## anatase (TiO₂), Br substitutional on O
DD-RSH-CAM results
remark: an unsure finite-size correction; this method missed its lab check
transition level above valence band (+7/+5): 1.54 eV
transition level below conduction band (+7/+5): 3.12 eV

## SH on N's site in free-standing monolayer h-BN
HSE06 results
remark: such values missed their lab check
transition level above valence band (+1/0): -0.31 eV
transition level relative to the vacuum level (+1/0): -6.88 eV
transition level above valence band (0/-1): 5.97 eV
transition level relative to the vacuum level (0/-1): -0.60 eV

## 3C-SiC (F-43m), Mn on C's site
r2SCAN with HSE06 band edges results
remark: less sure for a partly filled d or f shell; this method missed its lab check
transition level above valence band (+2/+1): 1.42 eV
transition level below conduction band (+2/+1): 0.81 eV
transition level above valence band (+1/0): 2.06 eV
transition level below conduction band (+1/0): 0.16 eV

## trigonal Te (P3121), interstitial P
HSE06 results
remark: an unsure finite-size correction; a lower state may be missing; spin-orbit coupling matters here, and is left out; a charge may not be stable; this method missed its lab check
transition level above valence band (+1/0): 0.35 eV
transition level below conduction band (+1/0): 0.38 eV
transition level above valence band (0/-1): 0.35 eV
transition level below conduction band (0/-1): 0.38 eV

## monoclinic HfO₂ (No. 14), Ta at an interstitial site, N↑ − N↓ equivalent to 1 μB at q = +2 and 0 μB at q = +1
r2SCAN results
remark: this method missed its lab check
transition level above valence band (+2/+1): 3.32 eV
transition level below conduction band (+2/+1): 1.26 eV

## InGaZnO₄ (No. 10), N substitutional on O, ordered cation arrangement, at the O site with 3 In and 1 Zn nearest neighbours, mean distance 2.12 Å, net magnetization 1 μB in charge state +4 and 2 μB in charge state +3, metastable structure in charge state +3
r2SCAN results
remark: it has rearranged away from the named sites; one charge is never the lowest (negative U); an unsure charge correction; this method missed its lab check
transition level above valence band (+4/+3): 1.42 eV
transition level below conduction band (+4/+3): 0.38 eV

## Ta3N5 (Cmcm), interstitial Mg
r2SCAN with HSE06 band edges + a hydrogenic model with r2SCAN's band mass results
remark: a lower state may be missing
transition level above valence band (+2/+1): 2.26 eV
transition level below conduction band (+2/+1): 0.01 eV
transition level above valence band (+1/0): 2.27 eV
transition level below conduction band (+1/0): 0.00 eV

## wurtzite ZnO (P63mc), interstitial N, in its lowest form at each charge
HSE06 results
remark: not checked against measurements
transition level above valence band (+1/0): 2.02 eV
pressure coefficient of the transition level's height above the valence band (+1/0): -19 meV/GPa
pressure coefficient of the transition level's depth below the conduction band (+1/0): 35 meV/GPa

## diamond cubic Si (No. 227), Ge at an interstitial site, N↑ − N↓ equivalent to 0 μB at q = +2 and 1 μB at q = +1
HISS results
remark: one charge is never the lowest (negative U); this method missed its lab check
transition level above valence band (+2/+1): 1.00 eV
transition level below conduction band (+2/+1): 0.42 eV

## beta-Ga2O3 (C2/m), interstitial Ga, net spin 0 μB at charge +3 and 1 μB at charge +2
HSE06 results
remark: one charge is never the lowest (negative U)
transition level above valence band (+3/+2): 3.64 eV
transition level below conduction band (+3/+2): 0.56 eV

## sapphire (Al₂O₃), defect pair of a missing Al atom and H at an interstitial site, lowest formation energy configuration for each q
HSE06 results
remark: the spin is unsure; not checked against measurements
transition level above valence band (0/-1): 1.37 eV
pressure coefficient of the transition level's height above the valence band (0/-1): 1 meV/GPa
pressure coefficient of the transition level's depth below the conduction band (0/-1): 50 meV/GPa

## free-standing 2H-WS₂ monolayer with an adsorbed Te atom
r2SCAN+rVV10 with spin–orbit coupling results
remark: such values missed their lab check
transition level above valence band (+1/0): -0.26 eV
transition level below conduction band (+1/0): 1.98 eV
transition level relative to the vacuum level (+1/0): -5.99 eV
transition level above valence band (0/-1): 2.06 eV
transition level below conduction band (0/-1): -0.35 eV
transition level relative to the vacuum level (0/-1): -3.66 eV